Calculated properties

formula	case	theory	remark	result
elementary step H2O* + F* ⟶ HF* + OH* on F-precovered Rh(111) at 11.9 F per nm²	slab area 1.01 × 10⁻¹⁴ cm² per cell	harmonic transition-state theory on RPBE//rev-vdW-DF2	the barrier may be too low, as DFT didn't follow the whole path	log10 of the forward rate coefficient in s⁻¹ per surface site at 200 °C, for unit coverages of the reactants 6.0; log10 of the forward rate coefficient in s⁻¹ per surface site at 300 °C, for unit coverages of the reactants 7.2; log10 of the forward rate coefficient in s⁻¹ per surface site at 400 °C, for unit coverages of the reactants 8.1
amorphous gallium-zinc oxide (1:1 Ga:Zn)	O atom (neighbours Ga at 1.86 Å (which has 5 O), Ga at 1.88 Å (5 O), Zn at 1.94 Å (4 O), Zn at 2.45 Å (4 O); 2.51 Å from the defect) at interstitial H (charge -1; as H on metal; nearest metals Zn at 1.7 Å, Ga at 1.8 Å, Zn at 3.1 Å, Zn at 3.2 Å and Ga at 3.2 Å)	LAK on r2SCAN geometries	such values missed their lab check; a learned potential made the glass; usually not the lowest form at this charge; the sign means little, as η is near 1	¹⁷O quadrupolar coupling constant C_Q -3.00 MHz; electric field gradient asymmetry parameter 0.94
Si(110) slab with H atoms on the remaining surface sites	band of the bend of SiH bonded to three Si (4 modes per cell) at the reacting site after the step H2O(g) → OH* + H* (at two bonded surface atoms (bare Si and bare Si)), computational cell 1.3 nm² in area	PBEsol	not checked against measurements; the product may have lower forms	IR intensity per cell from the dynamic dipole normal to the surface 1.9 km/mol
diffusion of the interstitial O along the (112)[1-10] symmetric tilt grain boundary in C11b WSi2	-	PBEsol	not checked against measurements; some host atoms leave their sites in the lowest form	point-defect segregation energy from bulk WSi2 (negative if exothermic) -1.89 eV
germanium dangling bond back-bonded to three O atoms with an F atom added, near the interface of GeO2 on germanium(111)	within non-crystalline GeO2, 5.9 Å from interface no. 2	HSE06	one site in one model; the site was built around H, so may be tight; a lower structure may be missing; not checked against measurements	binding energy of F referenced to interstitial F (5.9 Å into the amorphous GeO2), Fermi energy at the CBM of Ge, positive = bound 1.90 eV
clean (111) surface of Cu2O	O atom (in C13H17HfO; bonded to C and Hf) of reacted Hf(MeCp)2Me(OMe) (split into C13H17HfO (on O) and CH3 (on Cu)), θ = 0.81 nm⁻²	r2SCAN+rVV10	another termination may be more stable; the surface is metastable, as it has a lower form; includes a rearrangement of the slab; other products may be lower	d(O–C) 1.40 Å; d(O–Hf) 1.94 Å; vertical distance above the highest heavy atom of the adsorbate-free surface 1.9 Å
alpha-As2Te3	substitutional rhodium on the arsenic site, 4i lattice site, nearest-neighbour shell of 6 Te atoms, mean separation 2.87 Å	r2SCAN+rVV10 with HSE06 band edges	a further charge may be stable; this method missed its lab check	sole stable charge state 0.00 e
V_N–O pair near the Al2O3/Al0.25Ga0.75N(0001) heterointerface	interface 1 (Al2O3 on Ga-polar Al0.25Ga0.75N(0001)), 1.5 Å into the Al0.25Ga0.75N	TASK	one site in one model; one charge is only metastable; the same calculation in HSE06 missed its lab check	+1/0 trap level above the Al0.25Ga0.75N valence band edge 4.05 eV
amorphous gallium-zinc oxide (1:5 Ga:Zn)	O atom (bonded to 1 Ga and 2 Zn; 2.85 Å from the defect) at an O vacancy (charge +2; the missing O was bonded to 4 Zn; nearest metals Zn at 2.1 Å, Zn at 2.4 Å, Zn at 2.6 Å, Zn at 3.0 Å and Ga at 3.2 Å)	r2SCAN	such values missed their lab check; a learned potential made the glass; includes a lasting rearrangement of the glass	¹⁷O quadrupolar coupling constant C_Q 5.51 MHz; electric field gradient asymmetry parameter 0.23
AlN (P63mc) with In on 2.78% of the Al sites (1.3×10²¹ cm⁻³)	periodic array of neutral dopants, at the undoped r2SCAN lattice, no spin-orbit coupling	LAK on r2SCAN geometries	the same calculation in HSE06 missed its lab check	computed change in the gap between the host-like VBM and CBM on doping -0.256 eV
amorphous indium-zinc oxide (1:3 In:Zn)	O atom (bonded to 1 In and 3 Zn; 3.72 Å from the defect) at interstitial H (charge -1; as a hydroxyl; nearest metals Zn at 2.3 Å, Zn at 2.4 Å, Zn at 2.5 Å, Zn at 2.5 Å and Zn at 2.5 Å)	HSE06 on r2SCAN geometries	such values missed their lab check; a learned potential made the glass; it may ionize in a larger cell; metals trap two of the electrons, and in HSE06 such forms are almost never as stable as charge +1	¹⁷O quadrupolar coupling constant C_Q 2.84 MHz
single interstitial Co atom in a-HfAl2O5	charge state +2, averaged over cells	PBEsol on r2SCAN geometries	not checked against measurements; a learned potential made the glass; an electronic state is unsure; a lower path may be missing	activation barrier for moving 10 Å from the ground-state site 2.08 eV